Simulation summary

| formula | system | theory | remark | result |
|---|---|---|---|---|
| the reaction chain-C6* → 2 CCC* on Al-terminated θ-CuAl2(001) | chain-C6: a chain of bare carbon atoms | harmonic transition-state theory on rev-vdW-DF2 | this method missed its lab check on barriers; the surface itself rearranges; a much lower path may exist | log10 of the backward rate constant in site⁻¹ s⁻¹ at 300 °C and unit coverages 2.8 |
| surface reaction SiClN(CH₃)₂_ads → N(CH₃)₂_ads + SiCl_ads at the Ni/Si-terminated (111) surface of NiSi | - | harmonic transition-state theory on optB88-vdW//rev-vdW-DF2 | the same calculation in rev-vdW-DF2 missed its lab check on barriers; the saddle has no imaginary mode on a rigid slab; the barrier may be too low, as DFT didn't follow the whole path | log10 of the backward rate constant in site⁻¹ s⁻¹ at 300 °C and unit coverages 4.8 |
| conversion of cyclo[CH(SiI₃)CHCHCHCH](ads) to Cp(ads) and SiI₃(ads) on TiSi(210) terminated by silicon (cell setting b < c < a) | - | harmonic transition-state theory on r²SCAN+rVV10//rev-vdW-DF2 | the same calculation in rev-vdW-DF2 missed its lab check on barriers; an adsorbate has partly split; close to its periodic image, so may depend on the cell's size; a lower minimum than the products' lies just after the saddle | log10 of the backward rate constant in site⁻¹ s⁻¹ at 300 °C and unit coverages -3.3 |
| the reaction MoO2(CH3C(O)CC(CH3)O)(acac)* → MoO2(acac)* + CH3C(O)CC(CH3)O* on Mo(110) | acac: acetylacetonate | harmonic transition-state theory on optB88-vdW//rev-vdW-DF2 | the same calculation in rev-vdW-DF2 missed its lab check on barriers; the barrier may be too low, as DFT didn't follow the whole path; the barrier may be far too high, as the path may not begin at the reactant's lowest pose | log10 of the backward rate constant in site⁻¹ s⁻¹ at 300 °C and unit coverages 0.7 |
| CH₂NCH* dissociation to CH₂N* + CH* on Si-terminated WSi₂(112) (tetragonal phase) | - | harmonic transition-state theory on r²SCAN+rVV10//rev-vdW-DF2 | the same calculation in rev-vdW-DF2 missed its lab check on barriers; the surface itself rearranges; the barrier may be too low, as DFT didn't follow the whole path | log10 of the backward rate constant in site⁻¹ s⁻¹ at 300 °C and unit coverages -6.4 |
| Mo(NH)Br₃* → MoNBr₃* + H* on the Mo/N-terminated β-Mo₂N(001) surface | - | harmonic transition-state theory on optB88-vdW//rev-vdW-DF2 | the same calculation in rev-vdW-DF2 missed its lab check on barriers | log10 of the backward rate constant in site⁻¹ s⁻¹ at 300 °C and unit coverages 3.0 |
| elementary step SiF₃CH₃* → CH₃* + SiF₃* on Ni-terminated δ-phase Ni₂Si(100) (b < a < c setting) | - | harmonic transition-state theory on RPBE//rev-vdW-DF2 | - | log10 of the backward rate constant in site⁻¹ s⁻¹ at 300 °C and unit coverages 4.3; log₁₀ of the surface reaction probability per collision from the gas phase at 300 °C -14.7 |
| surface dissociation step AlH(CH₃)* + * → Al(CH₃)* + H* on Al/Rh-terminated RhAl(110) | - | harmonic transition-state theory on rev-vdW-DF2 | this method missed its lab check on barriers | log10 of the backward rate constant in site⁻¹ s⁻¹ at 300 °C and unit coverages 12.2 |